Computed values

## C15 CaPt2 [Fd-3m], r2SCAN structure
PBEsol + Boltzmann transport with a constant mean free path results
remark: not checked against measurements
orbital magnetoresistance with the field perpendicular to the current (three-axis average, field × mean free path = 100 T nm): 2.0 %
orbital magnetoresistance with the field perpendicular to the current (three-axis average, field × mean free path = 1000 T nm): 51 %
longitudinal orbital MR ratio [ρ(B) − ρ(0)]/ρ(0) at Bℓ = 100 T nm, three-axis mean: 1.3 %
longitudinal orbital MR ratio [ρ(B) − ρ(0)]/ρ(0) at Bℓ = 1000 T nm, three-axis mean: 25 %

## BiPtSe [P213], r2SCAN structure
r2SCAN+SOC + Boltzmann transport with a constant mean free path results
remark: not checked against measurements
orbital magnetoresistance with the field perpendicular to the current (three-axis average, field × mean free path = 100 T nm): 1.7 %
orbital magnetoresistance with the field perpendicular to the current (three-axis average, field × mean free path = 1000 T nm): 53 %
longitudinal orbital MR ratio [ρ(B) − ρ(0)]/ρ(0) at Bℓ = 100 T nm, three-axis mean: 0.75 %
longitudinal orbital MR ratio [ρ(B) − ρ(0)]/ρ(0) at Bℓ = 1000 T nm, three-axis mean: 19 %

## Y3Rh2Si3 [Cmcm], r2SCAN structure, axes a < b < c
LAK + Boltzmann transport with a constant mean free path results
remark: not checked against measurements
orbital magnetoresistance with the field perpendicular to the current (three-axis average, field × mean free path = 100 T nm): 2.0 %
orbital magnetoresistance with the field perpendicular to the current (three-axis average, field × mean free path = 1000 T nm): 51 %
longitudinal orbital MR ratio [ρ(B) − ρ(0)]/ρ(0) at Bℓ = 100 T nm, three-axis mean: 0.80 %
longitudinal orbital MR ratio [ρ(B) − ρ(0)]/ρ(0) at Bℓ = 1000 T nm, three-axis mean: 11 %

## LiHg3 [P63/mmc], r2SCAN structure
PBEsol + Boltzmann transport with a constant mean free path results
remark: not checked against measurements
orbital magnetoresistance with the field perpendicular to the current (three-axis average, field × mean free path = 100 T nm): 2.7 %
orbital magnetoresistance with the field perpendicular to the current (three-axis average, field × mean free path = 1000 T nm): 57 %
longitudinal orbital MR ratio [ρ(B) − ρ(0)]/ρ(0) at Bℓ = 100 T nm, three-axis mean: 1.1 %
longitudinal orbital MR ratio [ρ(B) − ρ(0)]/ρ(0) at Bℓ = 1000 T nm, three-axis mean: 19 %

## TiP-type hafnium phosphide [P63/mmc], r2SCAN structure
r2SCAN+SOC + Boltzmann transport with a constant mean free path results
remark: not checked against measurements
orbital magnetoresistance with the field perpendicular to the current (three-axis average, field × mean free path = 100 T nm): 3.5 %
orbital magnetoresistance with the field perpendicular to the current (three-axis average, field × mean free path = 1000 T nm): 110 %
longitudinal orbital MR ratio [ρ(B) − ρ(0)]/ρ(0) at Bℓ = 100 T nm, three-axis mean: 1.6 %
longitudinal orbital MR ratio [ρ(B) − ρ(0)]/ρ(0) at Bℓ = 1000 T nm, three-axis mean: 29 %

## La2Ir7 [R-3m], r2SCAN structure
PBEsol + Boltzmann transport with a constant mean free path results
remark: not checked against measurements
orbital magnetoresistance with the field perpendicular to the current (three-axis average, field × mean free path = 100 T nm): 5.3 %
orbital magnetoresistance with the field perpendicular to the current (three-axis average, field × mean free path = 1000 T nm): 99 %
longitudinal orbital MR ratio [ρ(B) − ρ(0)]/ρ(0) at Bℓ = 100 T nm, three-axis mean: 2.7 %
longitudinal orbital MR ratio [ρ(B) − ρ(0)]/ρ(0) at Bℓ = 1000 T nm, three-axis mean: 34 %

## BiPdTe [P213], r2SCAN structure
LAK + Boltzmann transport with a constant mean free path results
remark: not checked against measurements; without dispersion, so weakly bound layers or chains may lie too far apart
orbital magnetoresistance with the field perpendicular to the current (three-axis average, field × mean free path = 100 T nm): 1.8 %
orbital magnetoresistance with the field perpendicular to the current (three-axis average, field × mean free path = 1000 T nm): 62 %
longitudinal orbital MR ratio [ρ(B) − ρ(0)]/ρ(0) at Bℓ = 100 T nm, three-axis mean: 1.0 %
longitudinal orbital MR ratio [ρ(B) − ρ(0)]/ρ(0) at Bℓ = 1000 T nm, three-axis mean: 32 %

## Ta3Sb [Pm-3n], r2SCAN structure
r2SCAN+SOC + Boltzmann transport with a constant mean free path results
remark: not checked against measurements
orbital magnetoresistance with the field perpendicular to the current (three-axis average, field × mean free path = 100 T nm): 2.9 %
orbital magnetoresistance with the field perpendicular to the current (three-axis average, field × mean free path = 1000 T nm): 98 %
longitudinal orbital MR ratio [ρ(B) − ρ(0)]/ρ(0) at Bℓ = 100 T nm, three-axis mean: 0.43 %
longitudinal orbital MR ratio [ρ(B) − ρ(0)]/ρ(0) at Bℓ = 1000 T nm, three-axis mean: 4.0 %

## LuCd2 [P6/mmm], r2SCAN structure
r2SCAN+SOC + Boltzmann transport with a constant mean free path results
remark: not checked against measurements; the lattice has imaginary phonons at 295 K in one or more functionals
orbital magnetoresistance with the field perpendicular to the current (three-axis average, field × mean free path = 100 T nm): 0.73 %
orbital magnetoresistance with the field perpendicular to the current (three-axis average, field × mean free path = 1000 T nm): 21 %
longitudinal orbital MR ratio [ρ(B) − ρ(0)]/ρ(0) at Bℓ = 100 T nm, three-axis mean: 0.26 %
longitudinal orbital MR ratio [ρ(B) − ρ(0)]/ρ(0) at Bℓ = 1000 T nm, three-axis mean: 8.6 %

## CaZnSn [P63/mmc], r2SCAN structure
LAK + Boltzmann transport with a constant mean free path results
remark: not checked against measurements
orbital magnetoresistance with the field perpendicular to the current (three-axis average, field × mean free path = 100 T nm): 4.0 %
orbital magnetoresistance with the field perpendicular to the current (three-axis average, field × mean free path = 1000 T nm): 160 %
longitudinal orbital MR ratio [ρ(B) − ρ(0)]/ρ(0) at Bℓ = 100 T nm, three-axis mean: 0.66 %
longitudinal orbital MR ratio [ρ(B) − ρ(0)]/ρ(0) at Bℓ = 1000 T nm, three-axis mean: 9.3 %

## Li2In [Cmcm], r2SCAN structure, axes c < a < b
HSE06 + Boltzmann transport with a constant mean free path results
remark: not checked against measurements
orbital magnetoresistance with the field perpendicular to the current (three-axis average, field × mean free path = 100 T nm): 1.8 %
orbital magnetoresistance with the field perpendicular to the current (three-axis average, field × mean free path = 1000 T nm): 35 %
longitudinal orbital MR ratio [ρ(B) − ρ(0)]/ρ(0) at Bℓ = 100 T nm, three-axis mean: 0.45 %
longitudinal orbital MR ratio [ρ(B) − ρ(0)]/ρ(0) at Bℓ = 1000 T nm, three-axis mean: 11 %

## MoPt2-type WPt2, r2SCAN structure, axes a < b < c
r2SCAN+SOC + Boltzmann transport with a constant mean free path results
remark: not checked against measurements
orbital magnetoresistance with the field perpendicular to the current (three-axis average, field × mean free path = 100 T nm): 0.50 %
orbital magnetoresistance with the field perpendicular to the current (three-axis average, field × mean free path = 1000 T nm): 23 %
longitudinal orbital MR ratio [ρ(B) − ρ(0)]/ρ(0) at Bℓ = 100 T nm, three-axis mean: 0.28 %
longitudinal orbital MR ratio [ρ(B) − ρ(0)]/ρ(0) at Bℓ = 1000 T nm, three-axis mean: 12 %

## Li3Al2 [R-3m], r2SCAN structure
HSE06 + Boltzmann transport with a constant mean free path results
remark: not checked against measurements
orbital magnetoresistance with the field perpendicular to the current (three-axis average, field × mean free path = 100 T nm): 0.93 %
orbital magnetoresistance with the field perpendicular to the current (three-axis average, field × mean free path = 1000 T nm): 18 %
longitudinal orbital MR ratio [ρ(B) − ρ(0)]/ρ(0) at Bℓ = 100 T nm, three-axis mean: 0.37 %
longitudinal orbital MR ratio [ρ(B) − ρ(0)]/ρ(0) at Bℓ = 1000 T nm, three-axis mean: 13 %

## D019 La3Al, r2SCAN structure
LAK + Boltzmann transport with a constant mean free path results
remark: not checked against measurements
orbital magnetoresistance with the field perpendicular to the current (three-axis average, field × mean free path = 100 T nm): 2.9 %
orbital magnetoresistance with the field perpendicular to the current (three-axis average, field × mean free path = 1000 T nm): 52 %
longitudinal orbital MR ratio [ρ(B) − ρ(0)]/ρ(0) at Bℓ = 100 T nm, three-axis mean: 1.3 %
longitudinal orbital MR ratio [ρ(B) − ρ(0)]/ρ(0) at Bℓ = 1000 T nm, three-axis mean: 17 %

## LiCu2P2 [I4/mmm], r2SCAN structure
r2SCAN + Boltzmann transport with a constant mean free path results
remark: not checked against measurements
orbital magnetoresistance with the field perpendicular to the current (three-axis average, field × mean free path = 100 T nm): 0.25 %
orbital magnetoresistance with the field perpendicular to the current (three-axis average, field × mean free path = 1000 T nm): 9.5 %
longitudinal orbital MR ratio [ρ(B) − ρ(0)]/ρ(0) at Bℓ = 100 T nm, three-axis mean: 0.14 %
longitudinal orbital MR ratio [ρ(B) − ρ(0)]/ρ(0) at Bℓ = 1000 T nm, three-axis mean: 7.4 %

## antiperovskite Sc3InN [Pm-3m], r2SCAN structure
LAK + Boltzmann transport with a constant mean free path results
remark: not checked against measurements
orbital magnetoresistance with the field perpendicular to the current (three-axis average, field × mean free path = 100 T nm): 0.23 %
orbital magnetoresistance with the field perpendicular to the current (three-axis average, field × mean free path = 1000 T nm): 10 %
longitudinal orbital MR ratio [ρ(B) − ρ(0)]/ρ(0) at Bℓ = 100 T nm, three-axis mean: 0.040 %
longitudinal orbital MR ratio [ρ(B) − ρ(0)]/ρ(0) at Bℓ = 1000 T nm, three-axis mean: 1.1 %